Computed values

1. pristine TiN(100), reaction Hf(MeCp)2Me2 → Hf(MeCp)Me2* + MeCp* (Hf(MeCp)2Me2 = dimethylbis(methylcyclopentadienyl)hafnium), 1.78 nm² cell: rev-vdW-DF2//r2SCAN+rVV10 (remark: r2SCAN+rVV10 missed its lab check on barriers) activation barrier relative to the adsorbed state 1.40 eV, energy of the transition state with respect to the separated reactants 0.42 eV
2. amorphous HfO2 film surface with an areal OH density of 6.7/nm², H2O adsorbed on a full inhibitor layer of ethanethiol (bound by EtSH + OH* → C2H5S* + H2O; 3.3 per nm²), 1.19 nm² cell: transition-state theory on ωB97M-V//r2SCAN+rVV10 (remark: r2SCAN+rVV10 missed its lab check on layers' densities and losses; one patch of a glass that a learned potential made; the reference surface relaxed to a lower form) molecular desorption activation energy from the local Arrhenius slope at 250 °C 0.61 eV, log10 k_des (k_des in s⁻¹) for desorption of the intact molecule at 150 °C 8.7, log10 k_des (k_des in s⁻¹) for desorption of the intact molecule at 250 °C 10.1, log10 k_des (k_des in s⁻¹) for desorption of the intact molecule at 350 °C 11.0, log10 k_des (k_des in s⁻¹) for desorption of the intact molecule at 450 °C 11.7